gamma-LiFeO₂ by r2SCAN+U -> hole mass (in the ab plane) 1.6 m_e, hole mass (along c) 3.0 m_e
C2H6O (Pc) by r2SCAN+rVV10 -> hole mass (at 17° from [101]) 3.1 m_e, hole mass (along b) 22 m_e, hole mass (at 8° from [10−1]) 26 m_e
trigonal MgBe₂P₂ (P3̄m1, No. 164) by r2SCAN -> hole mass (in the ab plane) 0.51 m_e, hole mass (along c) 1.4 m_e
orthorhombic RbNp₂Cl₇ (Cmmm, No. 65) by r2SCAN+rVV10 -> hole mass (along b) 2.9 m_e, hole mass (along a) 9.1 m_e
orthorhombic KThP₃O₁₀ (P2₁2₁2₁, No. 19) by r2SCAN -> hole mass (along b) 3.6 m_e, hole mass (along c) 43 m_e
monoclinic CsSF₅ (P2₁/m, No. 11) by r2SCAN -> hole mass (along b) 9.9 m_e, hole mass (at 3° from c) 15 m_e, hole mass (at 3° from the normal to the bc plane) 30 m_e
Ba2YbTaO6 (I4/m) by r2SCAN -> hole mass (in the ab plane) 3.8 m_e, hole mass (along c) 3.8 m_e
monoclinic Sb₃O₂F₅ (P2/c, No. 13) by r2SCAN+rVV10 -> hole mass (along b) 6.8 m_e, hole mass (at 3° from c) 8.7 m_e
triclinic ordered Ge₀.₄₃₇₅Si₀.₅₆₂₅ (P1, No. 1) by r2SCAN -> hole mass (at 17° from a) 0.27 m_e, hole mass (at 18° from [011]) 0.28 m_e, hole mass (at 3° from [01−1]) 0.29 m_e
triclinic Mg₂MnNbO₆ (P1, No. 1) by r2SCAN+U -> hole mass (at 21° from [1−11]) 2.2 m_e, hole mass (at 17° from [10−1]) 6.4 m_e, hole mass (at 10° from [111]) 10 m_e
LaAmI4 (C2/c) by r2SCAN+rVV10 -> hole mass (along c) 0.13 m_e, hole mass (normal to the bc plane) 13 m_e, hole mass (along b) 29 m_e
trigonal K₃Li₂NbF₉ (P3̄m1, No. 164) by r2SCAN -> hole mass (in the ab plane) 18 m_e
monoclinic K₂PO₄ (P2₁/c, No. 14) by r2SCAN -> hole mass (at 16° from a) 6.1 m_e, hole mass (along b) 6.2 m_e, hole mass (at 16° from the normal to the ab plane) 32 m_e
monoclinic C₇H₇NO₆Zn (C2/c, No. 15) by r2SCAN+rVV10 -> hole mass (at 13° from c) 3.7 m_e, hole mass (along b) 3.9 m_e, hole mass (at 13° from the normal to the bc plane) 16 m_e
monoclinic K₂TiS₃ (C2/c, No. 15) by r2SCAN+rVV10 -> hole mass (along c) 0.35 m_e, hole mass (along b) 1.8 m_e
monoclinic VH₂Cl₆ (C2, No. 5) by r2SCAN+U+rVV10 -> hole mass (at 2° from c) 2.9 m_e, hole mass (at 2° from the normal to the bc plane) 23 m_e
monoclinic Sr₂La₃PaN₆ (C2/m, No. 12) by r2SCAN -> hole mass (at 2° from [101]) 0.95 m_e, hole mass (along b) 1.1 m_e, hole mass (along [10−1]) 1.5 m_e
Rb4ZnSi2O7 (P-1) by r2SCAN -> hole mass (along [011]) 3.8 m_e, hole mass (at 19° from the normal to the bc plane) 20 m_e
Ag2MgTiS4 (I-4) by r2SCAN -> hole mass (in the ab plane) 1.2 m_e, hole mass (along c) 1.8 m_e
orthorhombic KNaSiF₆ (Pnma, No. 62) by r2SCAN -> hole mass (along b) 6.3 m_e, hole mass (along a) 30 m_e
austinite (CaZn(AsO₄)(OH)) by r2SCAN -> hole mass (along a) 1.1 m_e, hole mass (along c) 17 m_e, hole mass (along b) 23 m_e
Li3TiV3O8 (C2/m) by r2SCAN+U -> hole mass (at 9° from a) 1.4 m_e, hole mass (along b) 4.0 m_e, hole mass (at 9° from the normal to the ab plane) 9.5 m_e
vuagnatite (CaAlSiO₄(OH)) by r2SCAN -> hole mass (along c) 3.8 m_e, hole mass (along a) 4.5 m_e, hole mass (along b) 6.3 m_e
orthorhombic RhF₄ (Cmmm, No. 65) by r2SCAN+rVV10 -> hole mass (along b) 3.6 m_e, hole mass (along a) 5.7 m_e, hole mass (along c) 6.9 m_e